First-principles data

compound	symmetry	method	remark	highest phonon wavenumber at q = 0 (without LO–TO splitting) [cm-1]
δ′-NbN	P63/mmc	PBE	without LO-TO splitting	639